MACE-MPA-0 (machine-learned potential) run on La2BiSn3O6Br3 (space group Cm) finished: volume per atom = 20.7 Å^3/atom